First-principles data

## HfZrN2 (P-6m2, No. 187)
r²SCAN results
density of states N(E) averaged over approximately EF ± 0.4 eV: 0.237 states/eV per atom

## HfSSe (P-3m1, No. 164), sheet, layer count 1
DFT-LDA results
theoretical band gap Eg: 0.54 eV

## FeB-type HfSi, (010) face, slab thickness = 7.6 Å
DFT-LDA results
vacuum work function: 3.89 eV

## MoTaTe4 (P-6m2, No. 187), scandium incorporated on the molybdenum sublattice, 1/4 substitution
DFT-LDA results
remark: doubtful: the cells may differ in a second way, such as a distortion that only some of them made, so their differences needn't come from the stated change
density of states N(E) averaged over approximately EF ± 0.4 eV: 0.727 states/eV per atom

## TiNbRuAl2 (I4mm, No. 107)
r²SCAN results
density of states N(E) averaged over approximately EF ± 0.2 eV: 0.633 states/eV per atom

## Mg3Zn3Se5O (R3, No. 146), neutral zinc vacancy (site 1 of 3), simulation box of 24 atoms
r²SCAN results
remark: doubtful
total spin magnetic moment of the cell: 1.953 Bohr magnetons

## layered LiNbO2, (11-20) face, slab thickness = 4.4 Å
GGA-PBEsol results
remark: doubtful: it includes the strain energy of another functional's geometry
surface formation energy: 2.57 J/m^2

## Si2CGe (Cm, No. 8), neutral carbon vacancy, +2% biaxial strain in the (10-10) plane of the ordered structure, 32-atom supercell, referenced to the pure elements
DFT-LDA results
remark: doubtful: it includes the strain energy of another functional's geometry
E_f: -2.57 eV

## HfTiCo2Sb2 (R3m, No. 160)
MACE-MPA-0 (machine-learned potential) results
elastic stiffness constant C44: 80.89 GPa
ν_VRH: 0.306

## Y4S3O3 (Pnc2)
GGA-PBEsol results
density ρ: 4.088 g/cm^3
⟨dNN⟩: 2.301 Å
unit-cell parameter a: 7.132 Å
b: 9.096 Å
c lattice constant: 6.260 Å
mean bond length at the O site for 4-fold coordination: 2.423 Å

## hexagonal La2O2S, (10-11) face, slab thickness = 6.2 Å
DFT-LDA results
theoretical band gap Eg: 3.02 eV

## zinc-blende SnC (F-43m, No. 216), aluminum incorporated on the tin sublattice, 1/16 substitution
r²SCAN results
theoretical widest gap in the density of states around EF: 1.175 eV
theoretical occupied-unoccupied gap: 0.000 eV